Computed values

A 2D sheet of MoPI [P6_3mc] (layer count 1) was studied in r2SCAN+rVV10, where its mean nearest-neighbour distance equals 2.558 Å, its thickness excluding van der Waals radii equals 3.412 Å and its a equals 3.451 Å.
Within DFT (PBE), a vacancy-ordered double perovskite PbCs2Cl6(110) slab [Fm-3m] (thickness t = 15.3 Å) is found to have a mean nearest-neighbour distance of 2.826 Å, a slab thickness d between the centres of the outermost atoms of 14.95 Å and a closest atom–atom distance of 2.551 Å.
Within DFT (PBEsol), a MoW(010) slab [Imma] (thickness t = 4.4 Å) is found to have a mean nearest-neighbour distance of 2.565 Å, a slab thickness d between the centres of the outermost atoms of 2.052 Å and a closest atom–atom distance of 2.565 Å.
Within DFT (PBEsol), the (0001) surface of 4H-Ag [P63/mmc] (11.7 Å film) is found to have a mean nearest-neighbour distance of 2.854 Å, a slab thickness d between the centres of the outermost atoms of 9.292 Å and a closest atom–atom distance of 2.853 Å.
an AlGaO3(10-11) slab [R-3] (thickness t = 8.1 Å) was studied in DFT (PBEsol), where its mean nearest-neighbour distance equals 1.808 Å, its slab thickness d between the centres of the outermost atoms equals 7.891 Å and its closest atom–atom distance equals 1.738 Å.
Within DFT (PBEsol), a MgSr2B2O6(100) slab [C2/m] (thickness t = 11.8 Å) is found to have a mean nearest-neighbour distance of 1.657 Å, a slab thickness d between the centres of the outermost atoms of 11.66 Å and a closest atom–atom distance of 1.347 Å.
Within DFT (PBEsol), an alpha-Ti3Au(111) slab [Pm-3m] (thickness t = 7.0 Å) is found to have a mean nearest-neighbour distance of 2.804 Å, a slab thickness d between the centres of the outermost atoms of 4.613 Å and a closest atom–atom distance of 2.799 Å.
Within DFT (PBE), an AlGaInAs3(11-20) slab [P3m1] (thickness t = 8.3 Å) is found to have a mean nearest-neighbour distance of 2.499 Å, a slab thickness d between the centres of the outermost atoms of 7.167 Å and a closest atom–atom distance of 2.458 Å.
Within DFT (PBE), a Ni2SbTe2(11-20) slab [P6_3/mmc] (thickness t = 7.8 Å) is found to have a mean nearest-neighbour distance of 2.501 Å, a slab thickness d between the centres of the outermost atoms of 5.886 Å and a closest atom–atom distance of 2.460 Å.
Within DFT (PBE), the (001) surface of FeSi-type OsSi [P213] (12.0 Å film) is found to have a mean nearest-neighbour distance of 2.384 Å, a slab thickness d between the centres of the outermost atoms of 10.82 Å and a closest atom–atom distance of 2.315 Å.
Within DFT (PBEsol), a C14 Mn2Zr(10-10) slab [P6_3/mmc] (thickness t = 12.6 Å) is found to have a mean nearest-neighbour distance of 2.542 Å, a slab thickness d between the centres of the outermost atoms of 11.42 Å and a closest atom–atom distance of 2.347 Å.
Within DFT (PBEsol), an AlInMgO4(11-20) slab [R3m] (thickness t = 6.6 Å) is found to have a mean nearest-neighbour distance of 1.907 Å, a slab thickness d between the centres of the outermost atoms of 5.255 Å and a closest atom–atom distance of 1.778 Å.
The (110) surface of antifluorite Li2Se [Fm-3m] (4.3 Å film) was studied in r2SCAN meta-GGA, where its mean nearest-neighbour distance equals 2.490 Å, its slab thickness d between the centres of the outermost atoms equals 1.926 Å and its closest atom–atom distance equals 2.490 Å.
Within PBE+D3(BJ), a sheet of TiSTe [P3m1] (2 layers) is found to have a mean nearest-neighbour distance of 2.523 Å, a thickness excluding van der Waals radii of 9.310 Å and an average spacing between neighboring layers of 6.144 Å.
Within PBE+D3(BJ), a sheet of InPN2 [P3m1] (4 layers) is found to have a mean nearest-neighbour distance of 1.811 Å, a thickness excluding van der Waals radii of 25.49 Å and an average spacing between neighboring layers of 7.240 Å.
Within DFT (PBE), a Ni2BaAs2(001) slab [C2/m] (thickness t = 11.8 Å) is found to have a mean nearest-neighbour distance of 2.517 Å, a slab thickness d between the centres of the outermost atoms of 10.79 Å and a closest atom–atom distance of 2.281 Å.
an IrSbTe(100) slab [Pca2_1] (thickness t = 9.6 Å) was studied in DFT (PBEsol), where its mean nearest-neighbour distance equals 2.582 Å, its slab thickness d between the centres of the outermost atoms equals 7.984 Å and its closest atom–atom distance equals 2.539 Å.
Within DFT-LDA, a ZnSiN2(11-20) slab [R3m] (thickness t = 9.1 Å) is found to have a mean nearest-neighbour distance of 1.749 Å, a slab thickness d between the centres of the outermost atoms of 8.325 Å and a closest atom–atom distance of 1.631 Å.
an AlMn2B2 MAB phase(100) slab (thickness t = 4.3 Å) was studied in DFT (PBEsol), where its mean nearest-neighbour distance equals 1.999 Å, its slab thickness d between the centres of the outermost atoms equals 2.963 Å and its closest atom–atom distance equals 1.763 Å.
a FeSb2(001) slab [Pnnm] (thickness t = 6.6 Å) was studied in DFT (PBE), where its mean nearest-neighbour distance equals 2.507 Å, its slab thickness d between the centres of the outermost atoms equals 4.765 Å and its closest atom–atom distance equals 2.499 Å.
an AlCo(001) slab [C2/m] (thickness t = 11.6 Å) was studied in DFT (PBEsol), where its mean nearest-neighbour distance equals 2.445 Å, its slab thickness d between the centres of the outermost atoms equals 10.18 Å and its closest atom–atom distance equals 2.440 Å.
a corundum-type Ti2O3(0001) slab (thickness t = 4.6 Å) was studied in DFT (PBEsol), where its mean nearest-neighbour distance equals 1.866 Å, its slab thickness d between the centres of the outermost atoms equals 2.735 Å and its closest atom–atom distance equals 1.830 Å.
A (0001)-oriented surface of low quartz (SiO2) (thickness t = 5.5 Å) was studied in DFT (PBE), where its mean nearest-neighbour distance equals 1.591 Å, its slab thickness d between the centres of the outermost atoms equals 4.706 Å and its closest atom–atom distance equals 1.533 Å.
Within DFT (PBEsol), a monoclinic HfO2(010) slab [P2_1/c] (thickness t = 10.3 Å) is found to have a mean nearest-neighbour distance of 2.018 Å, a slab thickness d between the centres of the outermost atoms of 9.310 Å and a closest atom–atom distance of 1.904 Å.